tetragonal TiRh2Pd in #123 / r2SCAN / field gradient Vzz (Ti) -0.55 ×10²¹ V/m² / field gradient's asymmetry (Ti) 0.00 / quadrupole coupling size (Ti) 3.29 MHz / highest NQR line (Ti) 0.705 MHz / field gradient Vzz (Rh) -3.69 ×10²¹ V/m² / field gradient's asymmetry (Rh) 0.31
monoclinic C14H18N4O2S2Si in #5 / r2SCAN+rVV10 / field gradient Vzz (Si) 1.54 ×10²¹ V/m² / field gradient's asymmetry (Si) 0.49 / field gradient Vzz (O) 13.0 ×10²¹ V/m² / field gradient's asymmetry (O) 0.41 / quadrupole coupling size (O) 8.06 MHz / highest NQR line (O) 2.34 MHz
monoclinic Sr8Ag2Ge in #8 / r2SCAN / field gradient Vzz (Ag) -6.73 ×10²¹ V/m² / field gradient's asymmetry (Ag) 0.92 / field gradient Vzz (Ge) 2.93 ×10²¹ V/m² / field gradient's asymmetry (Ge) 0.41 / quadrupole coupling size (Ge) 13.9 MHz / highest NQR line (Ge) 2.29 MHz
triclinic Sb2CNS3F11 in #2 / r2SCAN+rVV10 / field gradient Vzz (C) -1.63 ×10²¹ V/m² / field gradient's asymmetry (C) 0.22 / field gradient Vzz (N) -7.19 ×10²¹ V/m² / field gradient's asymmetry (N) 0.23 / quadrupole coupling size (N) 3.56 MHz / highest NQR line (N) 2.87 MHz